Calculations on BaMnP₂S₈ (P3̄) with r2SCAN yield a total magnetic moment per atom of 0.25 μB per atom. Calculations on the (010) surface of MnFe4Ni (Amm2) (4.2 Å film) with HSE06 yield a total magnetic moment per atom of 2.83 μB per atom. With rVV10, we obtain for CrAsS₄ (C2/m) a total magnetic moment per atom of 0.49 μB per atom. Calculations on CaCo₄In₆ (I4̄2m) with HSE06 yield a total magnetic moment per atom of 0.59 μB per atom. Calculations on ferrous niobate (C2/m) with HSEsol yield a total magnetic moment per atom of 0.44 μB per atom. With r2SCAN+D3(BJ), we obtain for the (100) surface plane of Cs₄RuO₄ (I4/m) (4.3 Å slab) (remark: not the ground state) a total magnetic moment per atom of 0.22 μB per atom. Calculations on Co₈Mn₃AlGa₄ (Pm3̄m) with PBEsol yield a total magnetic moment per atom of 0.77 μB per atom. Calculations on Ni₈CuAu (C2/m) with r2SCAN yield a total magnetic moment per atom of 0.55 μB per atom. With HSE06, we obtain for manganese aluminum (P4/mmm) a total magnetic moment per atom of 1.65 μB per atom. With HSE06, we obtain for the (11-20) surface of NaTmS2 (R-3m) (3.9 Å film) a total magnetic moment per atom of 0.50 μB per atom. With HSE06, we obtain for a thin film exposing the (112̄0) face of GdCuO₂ (thickness ≈ 7 Å, indices referred to the ordered cell, Co substituted for the outermost Gd) a total magnetic moment per atom of 1.38 μB per atom. With LDA, we obtain for PrTiGe (P4/nmm) a total magnetic moment per atom of 0.71 μB per atom. Calculations on a (110) film of IrCoAl2 (about 10 Å thick) with LDA yield a total magnetic moment per atom of 0.00 μB per atom. With PBEsol, we obtain for the (10-10) surface of PdNiF6 (R-3) (5.7 Å film) a total magnetic moment per atom of 0.12 μB per atom. Calculations on the (101̄0) surface plane of Y₂FeCo₃ (P6₃/mmc) (8.8 Å slab) with HISS (remark: doubtful: the cells may be in different spin or electronic states, so their differences needn't come from the stated change) yield a total magnetic moment per atom of 1.14 μB per atom. Calculations on the (001) surface of CuTa2O6 (P-1) (11.9 Å film) with HSE12s (remark: not the ground state) yield a total magnetic moment per atom of 0.11 μB per atom. Calculations on the (110) surface plane of zircon-type thulium orthovanadate (7.5 Å slab) with PBEsol yield a total magnetic moment per atom of 0.33 μB per atom. With LDA, we obtain for the (110) surface plane of TiRuFeAl (F4̄3m) (8.4 Å slab) a total magnetic moment per atom of 0.23 μB per atom. With r2SCAN, we obtain for FeCoNi₆ (Cmcm) a total magnetic moment per atom of 1.17 μB per atom. Calculations on the (11-20) surface of Co2NiCu3 (P3m1) (7.4 Å film) with PBEsol yield a total magnetic moment per atom of 0.66 μB per atom. With r2SCAN+rVV10, we obtain for the (100) surface of CoNi2Zn (I4/mmm) (7.1 Å film) a total magnetic moment per atom of 0.68 μB per atom. With BEEF-vdW, we obtain for the (110) surface plane of LiMgPdSn-type CrFeCoGe (4.0 Å slab) (remark: doubtful) a total magnetic moment per atom of 0.30 μB per atom. Calculations on the (100) surface plane of ZrMoO₄ (Cmmm) (10.0 Å slab) with HISS yield a total magnetic moment per atom of 0.33 μB per atom. Calculations on a thin film exposing the (110) face of Ti₃Sn (t ≈ 10 Å, outermost Sn atoms replaced with In) with PBEsol yield a total magnetic moment per atom of 0.11 μB per atom. With HSE06, we obtain for the (010) surface plane of CoCu₂Al (C2/m) (4.0 Å slab) a total magnetic moment per atom of 0.48 μB per atom. Calculations on Sc₂V₂As₃PO₁₆ (Cm) with r2SCAN yield a total magnetic moment per atom of 0.17 μB per atom. Calculations on the (110) surface plane of Fe₄Pt₃Ni (P4/mmm) (9.4 Å slab) with PBEsol yield a total magnetic moment per atom of 1.68 μB per atom. With PBEsol, we obtain for a thin film exposing the (101) face of RuCo₄Al₅ (~11 Å thick ({510} of the parent cubic lattice), outermost Al replaced by Ti) a total magnetic moment per atom of 0.15 μB per atom. With mBEEF, we obtain for Ca₃CoMnO₆ (R3̄c) a total magnetic moment per atom of 0.55 μB per atom. With PBEsol, we obtain for the (112̄0) surface plane of BaRhBiO₆ (P312) (10.8 Å slab) a total magnetic moment per atom of 0.11 μB per atom. With N12, we obtain for the (100) surface plane of Nb₂Fe (I4/mmm) (4.7 Å slab) a total magnetic moment per atom of 0.48 μB per atom. Calculations on CdCoOS (P4/nmm) with LDA yield a total magnetic moment per atom of 0.21 μB per atom.